First-principles data

## Ta2Re2S3Te5 [P3m1]
HSE06 results
remark: doubtful
largest spin moment on one atom: 0.910 μB

## CoOF (cobalt oxyfluoride) [P4_12_12], at the lattice parameters of TiOF
r2SCAN results
largest spin moment on one atom: 2.989 μB
density of states within about 0.4 eV of the Fermi level: 0.313 states/eV per atom
spin polarisation near the Fermi level: 7.18 %

## SrRuTeO6 [P-31c]
PBEsol+SOC results
largest spin moment on one atom: 1.420 μB
largest orbital moment on one atom, in size: 0.004 μB

## V3PO7 [R3m], parallel spin configuration
PBEsol results
largest spin moment on one atom: 1.879 μB

## C14H12CoN2O10 [P-1], at a pressure of 8 GPa
LDA+U results
largest spin moment on one atom: 0.000 μB

## SrV3Mn4O12 [R-3]
r2SCAN results
largest spin moment on one atom: 3.820 μB

## K2MoOCl5 (potassium oxopentachloromolybdate(V)) [I4mm]
LAK results
largest spin moment on one atom: 0.904 μB

## Gd2O2Te (gadolinium oxytelluride) [I4/mmm]
PBEsol+U results
largest spin moment on one atom: 6.854 μB

## La3Mn2O7 [I4/mmm]
PBEsol results
remark: doubtful: differences from other cells or methods may come from unequal k-meshes, smearings or other settings
largest spin moment on one atom: 2.717 μB

## NiTiO3 [R32], R32 order with 88% unlike pairs
r2SCAN results
remark: not the ground state
largest spin moment on one atom: 1.630 μB
energy relative to the R-3 order with 25% unlike pairs: 37.62 meV/atom
experiment: NiTiO3 (ilmenite, R-3): ordered moment = 2.25 μB (for Ni)

## monoclinic FeNbO4 [P2/c], +1% biaxial strain in the (001) plane
LDA+U results
largest spin moment on one atom: 4.205 μB

## VHfS4 [I-4], spins antiparallel between neighbouring (101) planes
MS-B86bl results
largest spin moment on one atom: 0.981 μB

## W2CrTe4Se2 [P3m1], in the ferromagnetic phase
HSE06 results
largest spin moment on one atom: 3.155 μB

## HgMn2Zn2STe4 [P1]
B1WC results
largest spin moment on one atom: 4.436 μB

## W2MoVTe8 [P3m1]
HSE06 results
largest spin moment on one atom: 1.439 μB

## CrInF6 [R-3]
HLE16 results
largest spin moment on one atom: 3.133 μB
magnetocrystalline anisotropy (positive for an easy axis): -0.002 meV/atom
magnetocrystalline anisotropy per volume (positive for an easy axis): -0.021 MJ/m³
orbital moment of the most magnetic element: -0.038 μB

## Zn2CrAl3O8 [R-3m]
M06-SX results
largest spin moment on one atom: 2.986 μB

## CmCl3 [P6_3/m], shear strain of +1.2% between the [11-20] and [1-100] directions
HSE06 results
largest spin moment on one atom: 6.782 μB

## Na2HgMnCl6 [R3], spins antiparallel between neighbouring (10-10) planes
r2SCAN results
largest spin moment on one atom: 4.504 μB
energy relative to the ferromagnetic start: -9.05 meV per Mn atom

## BaMn2F6 [P-31m], parallel spin configuration
r2SCAN results
largest spin moment on one atom: 4.263 μB

## cubic LaFeO3 [Pm-3m]
HISS results
largest spin moment on one atom: 4.215 μB
experiment: LaFeO3 (Pnma): ordered moment = 4.6 μB (for Fe)

## LaFeSe3 [Pnma], spins antiparallel between neighbouring (010) planes
HSE06 results
largest spin moment on one atom: 3.847 μB

## TaTiVHfS8 [P2/m]
HSE06+D3(BJ) results
largest spin moment on one atom: 1.815 μB

## LiLu2FeO6 [R-3], up-up-down spin configuration
HSE06 results
largest spin moment on one atom: 2.650 μB
energy relative to the parallel start: -4.498 meV per Fe atom

## RbCr5S8 [C2/m], +1.5% biaxial strain in the (001) plane
r2SCAN results
largest spin moment on one atom: 3.088 μB
energy relative to the unstrained cell: 3.689 meV/atom
mean in-plane stress, positive in tension: 2.097 GPa

## GdInS2 [R-3m]
PBEsol results
largest spin moment on one atom: 6.772 μB

## Pb2CuWO6 [C2/m]
HSE06 results
largest spin moment on one atom: 0.793 μB

## CsPuCO5 [P63/mmc]
mBEEF results
largest spin moment on one atom: 3.273 μB

## AgCr4MnSe8 [F-43m], -2.4% biaxial strain in (001), no Poisson relaxation
HSE06 results
largest spin moment on one atom: 4.308 μB

## RuAgF6 [R-3], -1.2% strain applied along the [0001] axis
r2SCAN results
largest spin moment on one atom: 2.099 μB

## Cs2NaMnH6 [P-3m1], spins parallel
WC results
largest spin moment on one atom: 2.055 μB

## RbCrSe2 [R-3m], +−+− spin arrangement
LDA results
largest spin moment on one atom: 2.855 μB
energy relative to the parallel start: 73.71 meV per Cr atom